With PBEsol, we obtain for a thin film exposing the (110) face of Hf3RuZn2 (about 9 Å thick, with cobalt in place of the outermost ruthenium) an average nearest-neighbour interatomic distance of 2.702 Å, a vertical height h between the lowest and highest atoms of 6.979 Å and a nearest-neighbor distance between a substituted site and the rest of the film of 2.510 Å. Calculations on a thin film exposing the (10-10) face of GdPdAl (about 12 Å thick, with lutetium in place of the outermost gadolinium) with PBEsol yield an average nearest-neighbour interatomic distance of 2.706 Å, a vertical height h between the lowest and highest atoms of 10.68 Å and a nearest-neighbor distance between a substituted site and the rest of the film of 2.713 Å. With PBEsol, we obtain for a (110) film of Ti4IrCu (about 8 Å thick, with Ag for the outermost Cu) an average nearest-neighbour interatomic distance of 2.616 Å, a vertical height h between the lowest and highest atoms of 6.669 Å and a nearest-neighbor distance between a substituted site and the rest of the film of 2.726 Å. With PBEsol, we obtain for the (11-20) surface of InGa4Bi (P6/mmm) (7.1 Å film) an average nearest-neighbour interatomic distance of 2.855 Å, an extent of the slab's atomic coordinates along the surface normal of 4.976 Å and a shortest interatomic distance of 2.685 Å. With r2SCAN, we obtain for Cs2NaVO4(010) surface (P2_1/m) (slab thickness = 9.2 Å) an average nearest-neighbour interatomic distance of 2.103 Å, an extent of the slab's atomic coordinates along the surface normal of 8.445 Å and a shortest interatomic distance of 1.687 Å. Calculations on a nanosheet of alpha-zirconium chloronitride (thickness of 2 layers) with r²SCAN+D3(BJ) yield an average nearest-neighbour interatomic distance of 2.297 Å, a vertical height h between the lowest and highest atoms of 13.73 Å and a mean layer spacing of 8.086 Å. Calculations on the (11-20) surface of Co2AgCu (R-3m) (7.7 Å film) with r2SCAN yield an average nearest-neighbour interatomic distance of 2.443 Å, an extent of the slab's atomic coordinates along the surface normal of 7.284 Å and a shortest interatomic distance of 2.330 Å. Calculations on the (110) surface of TaMn2Ge (Fm-3m) (10.4 Å film) with r2SCAN yield an average nearest-neighbour interatomic distance of 2.621 Å, an extent of the slab's atomic coordinates along the surface normal of 8.817 Å and a shortest interatomic distance of 2.588 Å. With r2SCAN, we obtain for LaPd2Ga(10-10) surface (P6_3/mmc) (slab thickness = 3.8 Å) an average nearest-neighbour interatomic distance of 2.615 Å, an extent of the slab's atomic coordinates along the surface normal of 2.531 Å and a shortest interatomic distance of 2.610 Å. With r2SCAN, we obtain for Sc4Ag2ZnGa(11-20) surface (R-3m) (slab thickness = 4.7 Å) an average nearest-neighbour interatomic distance of 2.772 Å, an extent of the slab's atomic coordinates along the surface normal of 2.545 Å and a shortest interatomic distance of 2.721 Å. With r2SCAN, we obtain for CaZrIr2Al(100) surface (I-4m2) (slab thickness = 6.3 Å) an average nearest-neighbour interatomic distance of 2.638 Å, an extent of the slab's atomic coordinates along the surface normal of 4.283 Å and a shortest interatomic distance of 2.489 Å. Calculations on a (11-20)-oriented surface of BaZrO3 (barium zirconium oxide) (R-3c) (slab thickness = 8.9 Å) with HSE06 yield an average nearest-neighbour interatomic distance of 2.144 Å, an extent of the slab's atomic coordinates along the surface normal of 8.005 Å and a shortest interatomic distance of 1.908 Å. With r2SCAN, we obtain for NiAl5(11-20) surface (P-3m1) (slab thickness = 4.2 Å) an average nearest-neighbour interatomic distance of 2.604 Å, an extent of the slab's atomic coordinates along the surface normal of 2.828 Å and a shortest interatomic distance of 2.376 Å. Calculations on V6Ga2C(101) surface (I4/mmm) (slab thickness = 17.6 Å) with r2SCAN yield an average nearest-neighbour interatomic distance of 2.143 Å, an extent of the slab's atomic coordinates along the surface normal of 16.27 Å and a shortest interatomic distance of 1.894 Å. With r2SCAN, we obtain for Sc3Ru2Cu(110) surface (P4/mmm) (slab thickness = 4.5 Å) an average nearest-neighbour interatomic distance of 2.588 Å, an extent of the slab's atomic coordinates along the surface normal of 2.373 Å and a shortest interatomic distance of 2.559 Å. With r2SCAN, we obtain for V9Cu(010) surface (Cmmm) (slab thickness = 7.9 Å) an average nearest-neighbour interatomic distance of 2.408 Å, an extent of the slab's atomic coordinates along the surface normal of 5.833 Å and a shortest interatomic distance of 2.392 Å.